Computed values

At the r²SCAN level, Mn replacing Ce in ceria (CeO2) in Fm-3m shows a Bader charge of the Mn atom (defect charge +3) of 2.15 e, a Bader charge of the Mn atom (defect charge +2) of 2.09 e, a Bader charge of the Mn atom (defect charge +1) of 2.04 e and a Bader charge of the Mn atom (defect charge -1) of 1.75 e.
According to r²SCAN+rVV10, interstitial Mn in alpha-SnO in P4/nmm has a Bader charge of the Mn atom (defect charge +1) of 1.41 e.